Calculated properties

r2SCAN+rVV10 with HSE06 band edges gives interstitial H in S2I2O11 (P21/c) (in equilibrium with the phases into which the crystal would decompose) (remark: further charges may be stable) a ΔEf(q = +1) with the Fermi energy at the VBM of -1.55 eV, a ΔEf(q = 0) with the Fermi energy at the VBM of 1.57 eV and a ΔEf(q = -1) with the Fermi energy at the VBM of 4.66 eV. r2SCAN gives vanadium aluminum carbide (10-11) (R3m, rhombohedral) (terminated by V over C and, on the other side, terminated by V over Al) an average surface energy of the two slab faces of 2.94 J/m² and a mean surface stress (fxx + fyy)/2 (tension positive) of 1.0 N/m. r2SCAN+rVV10 gives a configurationally random alloy of GaS0.5Se0.5 (P63/mmc, hexagonal) a ΔE_mix of 4.6 meV per atom, an interaction parameter Ω of 0.037 eV per shared site, a crystal density of 4.49 g/cm^3 and a (V − V_Vegard)/V_Vegard of 0.4 %. r2SCAN+rVV10 gives calcium borohydride diammoniate (001) (Pbcn, orthorhombic) (terminated by H over H and N, from the bulk band edges) an ionization potential of 6.32 eV. r2SCAN predicts that CaP4O11 (10-1) (P21/c, monoclinic) (terminated by half a layer of O over half a layer of O and PO, from the bulk band edges) has an EA of 2.67 eV. HSE06 predicts that NaMgAs (100) (P4/nmm, tetragonal) (terminated by half a layer of NaMgAs over NaMgAs, from the bulk band edges) has an EA of 2.69 eV. r2SCAN+rVV10 predicts that C7H12Li2O11S (100) (P-1, triclinic) (terminated by half a layer of H over half a layer of H4O4, H, HO, 2 C, half a layer of H and O) has a surface energy γ of 0.28 J/m². r2SCAN+rVV10 predicts that MnTaTe4 (C2/m, monoclinic) has a bandgap calculated with spin–orbit coupling (SOC) of 0.00 eV. r2SCAN predicts that Va_{S}× in calcium thiosilicate (Pnma, orthorhombic) (4c site (0.05, 0.25, 0.72), under S-rich conditions) has a formation energy of 3.44 eV. HSE06 predicts that N_{Se} in CuBeGaSe3 (Cm, monoclinic) (Wyckoff position 2a (0.18, 0, 0.41)) has a (0/-) charge transition level above the VBM of 0.12 eV and a (0/-) charge transition level below the CBM of 1.67 eV. r2SCAN gives B2 YbZn (111) (Pm-3m, cubic) (terminated by Yb over Zn) a work function of 2.56 eV. r2SCAN predicts that the F_{O}–F_{O} pair in alpha-quartz germania (P3121, trigonal) has a metastable (2+/+) charge transition level above the VBM of 2.76 eV, a metastable (+/0) charge transition level above the VBM of 1.68 eV and a metastable (-/2-) charge transition level above the VBM of 4.04 eV. r2SCAN gives Ag2B2SeS3 (30-1) (C2, monoclinic) (terminated by S over Ag2B2SeS) an offset of the empty surface band minimum below the bulk CBM of 0.66 eV and a scalar surface stress ½ Tr f (positive if tensile) of 1.0 N/m. r2SCAN predicts that the (11-20) surface of Sc3Mg3Rh2 (P-62m) (ending in half a plane of Sc over Sc and, on the other side, ending in half a plane of Sc over Mg) has an average surface energy of the two slab faces of 1.29 J/m² and a mean surface stress (fxx + fyy)/2 (tension positive) of 0.4 N/m. r2SCAN gives the As_{Si}–C_{Si} pair in zinc-blende SiGe (F-43m, cubic) (ordered alloy structure) (remark: As_Si–C_Si(+1) can rearrange into a lower defect) an energy of the lowest-lying structure found with net charge +1 and pair distance 5.55 Å, referenced to the closest pair of 0.03 eV. r2SCAN predicts that FeNi3 (0001) (P63/mmc, hexagonal) (terminated by FeNi3 over FeNi3) has a displacement of surface iron atoms away from the middle of the slab of -0.04 angstrom and a displacement of surface nickel atoms away from the middle of the slab of -0.03 angstrom.